HfSSe in P21/m, sheet, 1 layer
functional: PBE+D3(BJ)
cleavage energy: 0.39 J/m^2

Si2AsP, Ge substituting for As (site 2 of 3) in a sheet, 16.7% Ge
functional: DFT (PBE)
remark: doubtful: the k-mesh, or the interpolation on it, may be too coarse
average distance from the dopant site to its 3 nearest neighbors: 2.507 Å

GeLaPt in #109, (110) surface, film thickness 4.5 Å
functional: r²SCAN+SOC
work function φ: 2.96 eV

Al4As2InP3 in #8, (010) surface, film thickness 8.0 Å
functional: PBE+D4
remark: doubtful: it includes the strain energy of another functional's geometry
surface energy: 0.96 J/m^2

InNb2S4ScSe4 in #8, sheet, 1-layer slab
functional: vdW-DF-cx
DOS within ~0.2 eV of EF: 0.183 states/eV per atom

hexagonal O3W in #191, (11-20) surface, film thickness 8.7 Å
functional: DFT (PBE)
surface energy: 1.25 J/m^2

NTi in #139
functional: DFT (PBEsol)
crystallographic density Dx: 5.523 g/cc
mean nearest-neighbour distance: 2.102 Å
average distance from Ti to its 6 nearest neighbors: 2.103 Å
experimental value: NTi (Fm-3m): density 5.43 g/cm³ (theoretical density)

O6RuSr2Zr in #87, F-on-O substitution (FO) (6-fold site), dopant: F, 8.33%
functional: DFT (r2SCAN)
DOS within ~0.4 eV of EF: 0.201 states/eV per atom
spin polarization P close to the Fermi level: -93.23 %
total spin magnetic moment of the cell: 3.001 μ_B
max. atomic spin moment ms: 1.382 μ_B

HfO8Ti3 in #21, N-on-O substitution (NO) (site 1 of 3), substitution level 1/24
functional: DFT (PBEsol)
cell length a: 5.409 Å
lattice parameter b: 9.835 Å
lattice parameter c: 5.420 Å
average distance from the dopant site to its 3 nearest neighbors: 2.053 Å
relative variation of the volume per atom: 0.300 %

ZrS2 in P21/c, (010) surface, 9.5 Å film
functional: vdW-DF-cx
electron affinity: 3.18 eV

Cs2Pt3Se4 in Fmmm
functional: DFT (LDA)
cell volume per atom: 27.2 Å³ per atom

Fe2PBr in P4mm, sheet, 1 layer
functional: DFT (LDA)
computed electronic band gap: 0.00 eV

CuInAl in Amm2
functional: DFT (PBE)
cell length a: 9.041 Å
lattice parameter b: 5.128 Å
lattice parameter c: 9.099 Å

C2Ge5Si in #156, (11-20) surface, film thickness 5.4 Å
functional: DFT (PBEsol)
surface energy: 0.74 J/m^2

Pt3Zn, (111) film, t ≈ 9 Å, outermost Zn atoms replaced with Li
functional: DFT (PBE)
DOS within ~0.2 eV of EF: 0.963 states/eV per atom

Al2CoNi in #123, (110) surface, film thickness 4.1 Å
functional: MACE-MPA-0 (machine-learned potential)
surface energy: 1.91 J/m^2